Calculated properties

YbPtZn (Pnma)
functional: r2SCAN
interband contribution to ε2 at 0.5 eV: 80
interband contribution to ε2 at 0.75 eV: 76
interband contribution to ε2 at 1 eV: 37
interband contribution to ε2 at 1.25 eV: 26
interband contribution to ε2 at 1.5 eV: 24
interband contribution to ε2 at 2 eV: 17

Rb₃UCl₇ (Cm)
functional: r2SCAN+U
formation energy per atom: -2.20 eV per atom

MoIrZn (P4mm)
functional: r2SCAN
volume: 14.4 Å^3/atom

RbAu(SO₄)₂ (P1̄)
functional: r2SCAN
average Bader volume of Rb: 25.7 Å^3
average Bader volume of Au: 19.7 Å^3
average Bader volume of S: 3.7 Å^3
average Bader volume of O: 15.7 Å^3

Sr₃Mg₉Zn₂ (Immm)
functional: r2SCAN
Mg–Zn nearest-neighbor distance: 2.89 Å
dNN(Mg–Mg): 2.91 Å
Sr–Mg nearest-neighbor distance: 3.48 Å
Sr–Zn nearest-neighbor distance: 3.57 Å

Sc4CSe2S (P2/m)
functional: r2SCAN
plasma energy: 3.03 eV
rms Fermi velocity ⟨v_F²⟩^(1/2): 4.22 ×10⁵ m/s
ρλ: 24.1 ×10⁻¹⁶ Ω m²
ħω_p,min: 2.46 eV
maximum plasma frequency: 3.39 eV
ρλ product along the best axis: 19.7 ×10⁻¹⁶ Ω m²

CuGeTeO₆ (C2/c)
functional: r2SCAN+U
average Bader volume of Cu: 9.7 Å^3
average Bader volume of Ge: 6.0 Å^3
average Bader volume of Te: 8.4 Å^3
average Bader volume of O: 12.2 Å^3

Ca2Rh5GaP2 (P4/mbm)
functional: r2SCAN
unscreened Drude ħω_p: 3.32 eV
minimum unscreened plasma energy over polarizations: 1.90 eV
lowest plasmon energy ħω_pl: 18.01 eV
solar-weighted absorptance of an optically thick sample: 46 %
luminous transmittance T_lum for a 10 nm thin film: 26 %
energy width ΔE of the hyperbolic window: 0.00 eV